InGaSe2 (space group R3m), Hg substituting for In, 1 in 7 by PBEsol+D3(BJ) => computed electronic gap between occupied and empty levels 0.000 eV
orthorhombic SnO$_{2}$ (tin oxide) (space group Pbca), neutral O vacancy (VO) (site 2 of 2), 48-atom cell by HSE06+D3(BJ)-ATM => computed electronic gap between occupied and empty levels 1.181 eV
chalcopyrite CdGeAs2 (space group I-42d), Ga substituting for Ge, 1 in 8 by r²SCAN+rVV10 => computed electronic gap between occupied and empty levels 0.000 eV
Rb2O6IBr (space group R3m), N substituting for O (next to 1 I), 16.7% N by HSEsol => computed electronic gap between occupied and empty levels 2.053 eV, net spin magnetization integrated over the cell 1 Bohr magnetons, largest atomic spin magnetic moment 0.583 Bohr magnetons
triclinic ordered Sb$_{2}$Se$_{1.5}$Te$_{1.5}$ (space group P1), neutral Te-on-Sb antisite defect (TeSb) (site 3 of 4), 30-atom cell by PBE+D3(BJ) => computed electronic gap between occupied and empty levels 0.000 eV
InGaPSb (space group R3m), neutral Ga-on-In antisite (next to 1 P and 3 Sb), 32-atom cell by r2SCAN => computed electronic gap between occupied and empty levels 0.000 eV
trigonal Sn$_{5}$Si (tin silicide) (space group P-3m1) by LDA => computed electronic gap between occupied and empty levels 0.046 eV
InAlSb2 (space group P-4m2), neutral In-on-Sb antisite, 32-atom cell by LDA => computed electronic gap between occupied and empty levels 0.000 eV
2H-WSe2 (space group P63/mmc), Ta substituting for W, under +0.8% of biaxial strain in the (0001) plane, 25% Ta by PBEsol => computed electronic gap between occupied and empty levels 0.000 eV
monoclinic AgCd$_{2}$CCl (space group Pm), neutral Cd vacancy (VCd), 30-atom cell by HSE06@PBE => computed electronic gap between occupied and empty levels 0.873 eV
hexagonal-diamond Ge, neutral O interstitial (O$_\text{i}$), 36-atom cell by optB86b-vdW => computed electronic gap between occupied and empty levels 0.000 eV
Li4NI (space group R-3m), Ni substituting for Li (4-fold site), 6.25% Ni by HSE06 => computed electronic gap between occupied and empty levels 1.493 eV, net spin magnetization integrated over the cell 1 Bohr magnetons, largest atomic spin magnetic moment 0.873 Bohr magnetons
tetragonal SiO$_{2}$ (space group I4/mcm), neutral Si interstitial (Si$_\text{i}$), 24-atom cell by PBE0@PBE => computed electronic gap between occupied and empty levels 3.986 eV
monoclinic ordered Ge$_{0.5}$Si$_{2.5}$N$_{4}$ (space group Pm), Se atom occupying a N lattice site (SeN) (site 8 of 8), 1 in 16 by HSE06 => computed electronic gap between occupied and empty levels 1.485 eV, net spin magnetization integrated over the cell 0.999 Bohr magnetons, largest atomic spin magnetic moment 0.095 Bohr magnetons
trigonal PtS$_{2}$ (platinum sulfide) (space group P-3m1), neutral S-on-Pt antisite defect (SPt), 27-atom cell by optB86b-vdW => computed electronic gap between occupied and empty levels 0.000 eV
tetragonal ordered W$_{0.5}$Mo$_{0.5}$O$_{3}$ (space group P4mm) by PBEsol => computed electronic gap between occupied and empty levels 0.153 eV
GeS (space group R3m), Sb substituting for S, under -3% of biaxial strain in the (0001) plane, 25% Sb by SCAN => computed electronic gap between occupied and empty levels 0.000 eV
monoclinic Hg$_{2}$ZnTe$_{3}$ (mercury zinc telluride) (space group Cm), Cd atom occupying a Zn lattice site (CdZn), 1 in 5 by PBE => computed electronic gap between occupied and empty levels 0.000 eV
trigonal ordered In$_{0.25}$Ga$_{0.75}$As$_{0.5}$Sb$_{0.5}$ (space group P3m1), under +1.6% of biaxial strain in the (0001) plane by HSEsol => computed electronic gap between occupied and empty levels 0.000 eV
tetragonal ordered Hf$_{0.5}$Zr$_{0.5}$SiS (space group P4mm) by PBE => computed electronic gap between occupied and empty levels 0.000 eV
beta-WSi$_{2}$ by optB88-vdW => computed electronic gap between occupied and empty levels 0.000 eV
trigonal ordered Ge$_{0.625}$Si$_{0.375}$ (space group P3m1), neutral Ge-on-Si antisite defect (GeSi) (site 1 of 3), 32-atom cell by GFN1-xTB (tight binding) => computed electronic gap between occupied and empty levels 0.089 eV
MgZnSiO4 (space group Imma), Sb substituting for Mg, 1 in 4 by HSE06@PBE => computed electronic gap between occupied and empty levels 1.308 eV, net spin magnetization integrated over the cell 1 Bohr magnetons, largest atomic spin magnetic moment 0.241 Bohr magnetons
Al4PAsSb2 (space group P1), neutral Sb-on-P antisite, 32-atom cell by r2SCAN => computed electronic gap between occupied and empty levels 1.009 eV
NaCl-type CsF, neutral Cs vacancy (VCs), 32-atom cell by PBE0 => computed electronic gap between occupied and empty levels 0.000 eV, net spin magnetization integrated over the cell 1 Bohr magnetons, largest atomic spin magnetic moment 0.117 Bohr magnetons
orthorhombic ordered Ga$_{0.8}$Al$_{0.2}$As (space group Imm2), neutral As vacancy (VAs) (next to 1 Al and 3 Ga), 30-atom cell by LDA => computed electronic gap between occupied and empty levels 0.000 eV
cubic Ba$_{2}$SnTiO$_{6}$ (barium tin titanium oxide) (space group Fm-3m), Ta atom occupying a Sn lattice site (TaSn), 1 in 4 by r2SCAN => computed electronic gap between occupied and empty levels 0.000 eV
monoclinic ordered Sn$_{0.2}$Ge$_{0.8}$S$_{0.2}$Te$_{0.8}$ (space group Cm), neutral Te vacancy (VTe) (site 1 of 4), 30-atom cell by HSE06 => computed electronic gap between occupied and empty levels 0.090 eV
rhombohedral Mg$_{7}$SeTe$_{6}$ (space group R-3m), neutral Te vacancy (VTe) (site 2 of 3), 42-atom cell by PBEsol0 => computed electronic gap between occupied and empty levels 0.338 eV
rhombohedral Ge$_{5}$Si$_{9}$ (space group R3m), Sb atom occupying a Si lattice site (SbSi) (site 6 of 9), 11.1% Sb by r2SCAN => computed electronic gap between occupied and empty levels 0.000 eV
HfPtSi (space group Pnma), Au substituting for Pt, 25% Au by PBEsol => computed electronic gap between occupied and empty levels 0.000 eV
orthorhombic WMo$_{2}$Si$_{6}$ (tungsten molybdenum silicide) (space group C222), neutral Mo vacancy (VMo), 36-atom cell by r²SCAN+rVV10 => computed electronic gap between occupied and empty levels 0.000 eV